DFT results

Formula  Symmetry  System  Method  Remark  Result
α-Al2O3  R-3c, rhombohedral  substitutional Cd on the Al site, charge 0, spin 1/2, about C1 symmetry, nucleus: O with 3 Al at 1.87 to 2.01 Å and 1 Cd at 2.18 Å, with the most spin  HSE06  -  Fermi contact hyperfine coupling a_iso of ¹⁷O -40.7 MHz; ¹⁷O anisotropic HFCC A_aniso (A∥ = A_iso + 2A_aniso) -50.3 MHz; ¹⁷O quadrupole coupling constant -4.85 MHz; asymmetry parameter η 0.59; Voronoi spin population of the atom 0.299 electrons; local s-channel spin population (PAW-sphere projection) 0.007 electrons
HfZrO4  Pc  Co on Hf's site, polar orthorhombic phase, Hf and Zr in alternate (001) planes, charge 0, spin 5/2, about C1 symmetry, nucleus: O with 1 Hf at 2.02 Å, 1 Co at 2.09 Å and 1 Zr at 2.12 Å, 2.09 Å from the atom with the most spin  HSE06  a lower, rearranged state exists  Fermi contact hyperfine coupling a_iso of ¹⁷O -12.2 MHz; ¹⁷O anisotropic HFCC A_aniso (A∥ = A_iso + 2A_aniso) -3.59 MHz; ¹⁷O quadrupole coupling constant -2.33 MHz; asymmetry parameter η 0.81; Voronoi spin population of the atom 0.134 electrons; local s-channel spin population (PAW-sphere projection) 0.008 electrons
monoclinic HfO2  -  substitutional Tc on the Hf site, charge -2, spin 1/2, about C1 symmetry, nucleus: O with 3 Hf at 2.10 to 2.19 Å and 1 Tc at 2.33 Å, 2.33 Å from the atom with the most spin  r²SCAN on HSE06 geometries  in a test radical the isotropic part was over 25% off the all-electron value  Fermi contact hyperfine coupling a_iso of ¹⁷O -10.1 MHz; ¹⁷O anisotropic HFCC A_aniso (A∥ = A_iso + 2A_aniso) -2.04 MHz
monoclinic ZrO2  P21/c  Mg on Zr's site next to Ta on Zr's site, charge 0, spin 1/2, about C1 symmetry, nucleus: O with 3 Zr at 2.06 to 2.22 Å, 2.64 Å from the atom with the most spin  HSE06  this charge is never the stable one  Fermi contact hyperfine coupling a_iso of ¹⁷O -14.5 MHz; ¹⁷O anisotropic HFCC A_aniso (A∥ = A_iso + 2A_aniso) -10.6 MHz; ¹⁷O quadrupole coupling constant -1.40 MHz; asymmetry parameter η 0.84; Voronoi spin population of the atom 0.060 electrons; local s-channel spin population (PAW-sphere projection) 0.002 electrons
anatase TiO2  I41/amd  N on O's site next to N on O's site, charge -1, spin 1/2, about C1 symmetry, nucleus: O with 3 Ti at 1.89 to 2.02 Å, 2.8 Å from the atom with the most spin  HSE06  this charge is never the stable one  Fermi contact hyperfine coupling a_iso of ¹⁷O -9.07 MHz; ¹⁷O anisotropic HFCC A_aniso (A∥ = A_iso + 2A_aniso) -3.47 MHz; ¹⁷O quadrupole coupling constant -0.96 MHz; asymmetry parameter η 0.54; Voronoi spin population of the atom 0.020 electrons; local s-channel spin population (PAW-sphere projection) 0.001 electrons
wurtzite ZnO  -  substitutional Li on the Zn site adjacent to substitutional Cu on the Zn site, charge -1, spin 1/2, about Cs symmetry, nucleus: O with 3 Zn at 1.95 to 1.96 Å and 1 Cu at 2.00 Å, 2.0 Å from the atom with the most spin  r²SCAN on HSE06 geometries  in a test radical the isotropic part was over 25% off the all-electron value  Fermi contact hyperfine coupling a_iso of ¹⁷O -4.16 MHz; ¹⁷O anisotropic HFCC A_aniso (A∥ = A_iso + 2A_aniso) -4.98 MHz
α-quartz SiO2  P3221, trigonal  substitutional Tc on the Si site, charge -1, spin 2, about C2 symmetry, nucleus: O with 1 Si at 1.57 Å and 1 Tc at 1.93 Å, 1.93 Å from the atom with the most spin, mean of 2 alike  DD-PBE0 on HSE06 geometries  -  Fermi contact hyperfine coupling a_iso of ¹⁷O -7.30 MHz; ¹⁷O anisotropic HFCC A_aniso (A∥ = A_iso + 2A_aniso) 1.99 MHz; ¹⁷O quadrupole coupling constant -3.70 MHz; Voronoi spin population of the atom 0.142 electrons
rutile GeO2  P42/mnm, tetragonal  substitutional Fe on the Ge site, charge +1, spin 3/2, about D2h symmetry, nucleus: O with 1 Fe at 1.88 Å and 2 Ge at 1.91 Å, 1.88 Å from the atom with the most spin, mean of 2 alike  DD-PBE0 on HSE06 geometries  -  Fermi contact hyperfine coupling a_iso of ¹⁷O -3.72 MHz; ¹⁷O anisotropic HFCC A_aniso (A∥ = A_iso + 2A_aniso) 4.47 MHz; ¹⁷O quadrupole coupling constant 8.74 MHz; Voronoi spin population of the atom -0.016 electrons
cubic Y2O3  -  substitutional Si on the Y site adjacent to substitutional Ca on the Y site, charge -1, spin 1/2, on the Y site with 6 O at a mean 2.28 Å and the Y site with 6 O at a mean 2.28 Å, about C1 symmetry, nucleus: O with 4 Y at 2.22 to 2.37 Å, 2.37 Å from the atom with the most spin  PBEsol on HSE06 geometries  this charge is never the stable one  Fermi contact hyperfine coupling a_iso of ¹⁷O -15.7 MHz; ¹⁷O anisotropic HFCC A_aniso (A∥ = A_iso + 2A_aniso) -2.49 MHz; ¹⁷O quadrupole coupling constant -0.87 MHz; Voronoi spin population of the atom 0.053 electrons
monoclinic Ga2O3  -  Ga vacancy, charge +1, spin 1, on the Ga site with 4 O at a mean 1.84 Å, about C1 symmetry, nucleus: O with 1 O at 1.31 Å and 1 Ga at 2.17 Å, 6.62 Å from the atom with the most spin  DD-PBE0 on HSE06 geometries  a lower, rearranged state exists; the state is in doubt  Fermi contact hyperfine coupling a_iso of ¹⁷O -26.6 MHz; ¹⁷O anisotropic HFCC A_aniso (A∥ = A_iso + 2A_aniso) -50.5 MHz; ¹⁷O quadrupole coupling constant 16.0 MHz; Voronoi spin population of the atom 0.584 electrons